At the DFT (r2SCAN) level, Hg₅Hf₄Dy (space group No. 65) shows a formation energy per atom of -0.24 eV atom⁻¹.
At the r2SCAN+rVV10 level, KNaMg2H2F4 (space group Cmmm) shows a ρ_calc of 2.64 g cm⁻³, an energy above the lowest-energy combination of other phases of 38 meV atom⁻¹ and a cohesion energy of 3.86 eV atom⁻¹.
According to DFT (r2SCAN), Zr2InC (space group R-3m) has an average volume per atom of 18.4 Å³/atom.
At the DFT (r2SCAN) level, GaAuZn₂Te₄ (space group No. 121) shows a bulk modulus B_0 of 52 GPa.
At the DFT (r2SCAN) level, ZnSi₂CN₂ (space group No. 119) shows a ρ_calc of 4.36 g cm⁻³, an energy above the lowest-energy combination of other phases of 138 meV atom⁻¹ and a cohesion energy of 5.33 eV atom⁻¹.
At the r2SCAN+rVV10 level, PaSiTe (space group No. 139) shows a shear modulus μ of 57 GPa and a Young's modulus (Y) of 142 GPa.
At the DFT (r2SCAN) level, Zn₃Ag₆Cu₂Si₂ (space group No. 65) shows a ρ_calc of 8.65 g cm⁻³, an energy above the lowest-energy combination of other phases of 103 meV atom⁻¹, a cohesion energy of 2.93 eV atom⁻¹ and a DOS(E_F) of 0.26 per eV per atom.
At the DFT (r2SCAN) level, TiGe7O16 (space group Fmmm) shows a shear modulus μ of 143 GPa and a Young's modulus (Y) of 361 GPa.
At the hybrid DFT (HSE06) level, CdO (space group Fm-3m) shows a N_v*K* for holes (HSE06) of 14.9, a smallest principal hole effective mass (HSE06) of 0.88 m_e, a HSE06-calculated hole mass m_h along the highest-mass direction of 0.88 m_e, a min[E_VB1(k) − E_VB2(k)] for the top two valence bands near the VBM (HSE06) of 0.02 eV, an assured hole complexity factor calculated with the HSE06 hybrid functional of 12.3 and an assured hole density-of-states effective mass (HSE06) of 4.64 m_e.
At the DFT (r2SCAN) level, PbLi₃Sb₃Te₇ (space group No. 146) shows a theoretical band gap of 0.79 eV.
According to DFT (r2SCAN), Li2CuSi2 (space group I41/amd) has a formation energy per atom of 0.03 eV atom⁻¹.
According to DFT (r2SCAN), the (111) surface of half-Heusler ScPtSb (space group F-43m) (remark: may be polar) has a surface energy of 1.54 J/m2.